Calculated properties

| Formula | Space group | System | lab value | Functional | Remark | Result |
|---|---|---|---|---|---|---|
| mitrofanovite Pt3Te4 | R-3m | (10-11) surface, 6.9 Å film | - | GGA-PBE | - | density of electronic states g(E) within roughly 0.2 eV on either side of the Fermi level 0.436 states/eV per atom |
| SnGeO4 | Cmmm | (010) surface, 6.6 Å film | - | MACE-MPA-0+D3(BJ) (machine-learned potential) | - | surface energy σ 1.22 J/m² |
| delta-tungsten mononitride | - | (11-20) surface plane, 11.5 Å thick film | WN (phase not stated): work function = 5 eV (capacitor top electrode material) | WC | - | vacuum work function 4.29 eV |
| Heusler MnNi2Sb | - | (1 1 0) surface plane, 8.4 Å thick film | - | GGA-PBEsol | - | vacuum work function 4.47 eV |
| PtPdSi | Amm2 | - | - | GGA-PBEsol | - | a-axis length 3.508 Å; length of lattice vector b 11.19 Å; cell parameter along the c axis 6.463 Å; ρ 12.95 g cm⁻³; average nearest-neighbor distance 2.442 Å; average distance d_avg from Pt to the 4 nearest atoms 2.541 Å |
| TiO2 (titanium dioxide) | Pnma | (0 1 0) surface plane, 5.7 Å thick film | TiO2 (rutile, P42/mnm): mean surface energy = 2.2 J/m² (calorimetry) | Buckingham (force field) | - | surface energy σ 0.71 J/m² |
| CoMnSb4 | P2/m | (1 1 0) surface plane, 11.4 Å thick film | - | GGA-PBEsol | - | net magnetization 0.41 μ_B/atom |
| GeHfO8SiSn | P-1 | - | - | RPBE | - | m_h* (harmonic average over directions) 1.668 m_0; mixing enthalpy with respect to C2/m Sn2GeSiO8 and C2/m Hf2GeSiO8 9.013 meV/atom |
| Mn2Ni5Pt | P4/mmm | neutral Pt monovacancy (V_Pt), 32-atom host supercell, chemical potentials taken from the elemental phases | - | GGA-PBEsol | - | energy of formation 2.56 eV |
| Bi2MgNi2Ti | R3m | (11-20) surface plane, 8.6 Å thick film | - | PW91 | doubtful: it includes the strain energy of another functional's geometry | surface energy σ 0.99 J/m² |
| InN3Sc2 | P-3m1 | (10-10) surface plane, 11.1 Å thick film | - | HSE06+D3(BJ)-ATM | - | ionization energy 4.00 eV |
| GeSiW | Fmm2 | neutral Si antisite on the Ge site (Si_Ge) (next to 1 Ge, 4 Si and 5 W), 27-atom host supercell, chemical potentials taken from the elemental phases | - | r2SCAN meta-GGA | doubtful: it includes the strain energy of another functional's geometry | energy of formation -0.60 eV |
| GeMo2Si | - | (100)-oriented film, ca. 10 Å thick | - | r2SCAN meta-GGA | - | vacuum work function 4.30 eV |
| HfSe4Sn | C2/m | 2D sheet, 1 monolayer | - | r2SCAN meta-GGA | - | ionization energy 6.10 eV |
| AgCu2Sn | Cmcm | - | - | PET-OMAD-S (machine-learned potential) | - | cell volume per atom 15.3 A^3/atom |
| θ-Al2Cu | I4/mcm | (1 0 1) surface plane, 5.7 Å thick film | - | GGA-PBEsol | - | density of electronic states g(E) within roughly 0.2 eV on either side of the Fermi level 0.329 states/eV per atom |